{"formula": "Hf2Pt2S3Se5", "sg": "Cm", "case": "sheet, 2 layers", "xc": "sX-LDA", "calculated smallest valence-to-conduction band gap at the same k-point [eV]": 0.912}
{"formula": "Au2Al", "sg": "I41/amd", "case": "(001) surface, 11.4 Å film", "xc": "DFT-LDA", "remark": "doubtful: it includes the strain energy of another functional's geometry", "surface energy σ [J/m²]": 0.79}
{"formula": "monoclinic BiSbTe2O7", "sg": "C2", "xc": "DFT (PBEsol)", "average electronic part of the relative permittivity": 5.574, "mean long-wavelength refractive index": 2.361}
{"formula": "tetragonal Mg2PdBi(110)", "sg": "P4/mmm", "case": "d_slab = 7.0 Å", "xc": "DFT-LDA", "electronic density of states near the Fermi level (within about 0.2 eV) [states/eV per atom]": 0.286}
{"formula": "tetragonal SnS", "sg": "I4/m", "xc": "HISS", "calculated E_gap [eV]": 1.92, "experiment": "SnS (orthorhombic distorted rocksalt): band gap = 1.1 eV"}
{"formula": "tetragonal Zr3Mn2Zn", "sg": "P4/mmm", "xc": "DFT (PBEsol)", "heat of formation [eV/atom]": -0.14}
{"formula": "tetragonal Ir2AuZn3", "sg": "P4/mmm", "case": "Al replacing Zn (next to 4 Au, 4 Ir and 6 Zn), on 1 of 12 sublattice sites", "xc": "r2SCAN meta-GGA", "a-axis length [Å]": 3.091, "unit-cell parameter c [Å]": 8.896, "mean distance between the dopant and its 14 nearest neighbours [Å]": 2.826, "relative variation of the volume per atom [%]": 0.100}
{"formula": "tetragonal In5AsSb4(100)", "sg": "I-4", "case": "d_slab = 15.2 Å", "xc": "GAM", "remark": "doubtful: it includes the strain energy of another functional's geometry", "surface energy σ [J/m²]": 0.43}